First-principles data

GeSi3O8 [P321] (+2% biaxial strain in the (0001) plane, other dimensions held) was studied in PBEsol, where its mean nearest-neighbour distance equals 1.638 Å and its d_min(O–first shell) equals 1.622 Å.

Within PBEsol, Ti2CSi [Pmm2] (+2.4% biaxial strain in the (001) plane, other dimensions held) is found to have a mean nearest-neighbour distance of 2.289 Å, a d_min(Ti–first shell) of 2.120 Å and a maximum first-shell Ti–neighbour separation r_max of 2.239 Å.

Co4HfZrSi4 [Cmmm] (+3% uniaxial strain along [010], other dimensions held) was studied in PBE, where its mean nearest-neighbour distance equals 2.390 Å, its d_min(Zr–first shell) equals 2.901 Å and its maximum first-shell Zr–neighbour separation r_max equals 3.106 Å.

K2AuBiI6 [Fm-3m] (on the lattice of K2AgBiI6) was studied in PBEsol, where its mean nearest-neighbour distance equals 3.166 Å and its mean distance between the gold site and the 6 closest atoms equals 2.886 Å.

Within LDA, Mn3Co4 [R-3m] (-3% biaxial strain in the (0001) plane, other dimensions held) is found to have a mean nearest-neighbour distance of 2.321 Å, a d_min(Co–first shell) of 2.321 Å and a maximum first-shell Co–neighbour separation r_max of 2.405 Å.

Within PBE, HfZrN [Cmmm] (-3.6% biaxial strain in the (100) plane, other dimensions held) is found to have a mean nearest-neighbour distance of 2.198 Å, a d_min(Zr–first shell) of 2.187 Å and a maximum first-shell Zr–neighbour separation r_max of 2.191 Å.

Within PBEsol, Ba2SnTiO6 [P4/mmm] (on the lattice of Pb2SnTiO6) is found to have a mean nearest-neighbour distance of 2.136 Å and a mean distance between the barium site and the 12 closest atoms of 2.830 Å.

Within PBE, HfSnSi2O8 [I-4m2] (+1.5% shear strain between [100] and [001]) is found to have a mean nearest-neighbour distance of 1.721 Å, a d_min(Sn–first shell) of 2.124 Å and a maximum first-shell Sn–neighbour separation r_max of 2.326 Å.

LiAg5Ge2 [Pm] (on the lattice of LiAg5Sn2) was studied in PBEsol, where its mean nearest-neighbour distance equals 2.885 Å and its mean distance between the germanium site and the 12 closest atoms equals 2.921 Å.

A sheet of Mo3S4Se2 (-1% biaxial strain in its plane) was studied in LDA, where its mean nearest-neighbour distance equals 2.397 Å, its thickness d from the bottommost to the topmost atom equals 3.292 Å, its d_min(Se–first shell) equals 2.491 Å and its maximum first-shell Se–neighbour separation r_max equals 2.496 Å.

NaCrSe2 [R-3m] (+3% shear strain between [0001] and [1-100]) was studied in PBEsol, where its mean nearest-neighbour distance equals 2.612 Å, its d_min(Na–first shell) equals 2.889 Å and its maximum first-shell Na–neighbour separation r_max equals 2.988 Å.

Within PBE, PtNi3 [Cmmm] (+1.5% shear strain between [010] and [100]) is found to have a mean nearest-neighbour distance of 2.566 Å, a d_min(Pt–first shell) of 2.566 Å and a maximum first-shell Pt–neighbour separation r_max of 2.641 Å.

Within PBEsol, SnGeSeTe [Amm2] (-2.25% biaxial strain in the (001) plane, other dimensions held) is found to have a mean nearest-neighbour distance of 2.799 Å, a d_min(Se–first shell) of 2.654 Å and a maximum first-shell Se–neighbour separation r_max of 3.115 Å.

A sheet of calcium chloride (+3% uniaxial strain in its plane, at right angles to a shortest lattice vector) was studied in PBEsol, where its mean nearest-neighbour distance equals 2.726 Å, its thickness d from the bottommost to the topmost atom equals 2.732 Å, its d_min(Cl–first shell) equals 2.726 Å, its maximum first-shell Cl–neighbour separation r_max equals 2.757 Å and its in-plane transverse strain equals -0.582 %.

Zr2Ti3N5 [C2/m] (+2.4% uniaxial strain along [001], other dimensions held) was studied in PBE, where its mean nearest-neighbour distance equals 2.139 Å, its d_min(Zr–first shell) equals 2.209 Å and its maximum first-shell Zr–neighbour separation r_max equals 2.334 Å.

Within PBEsol, Al4NbRu5 [P4/m] (+4.5% shear strain between [110] and [001]) is found to have a mean nearest-neighbour distance of 2.550 Å, a d_min(Al–first shell) of 2.537 Å and a maximum first-shell Al–neighbour separation r_max of 2.670 Å.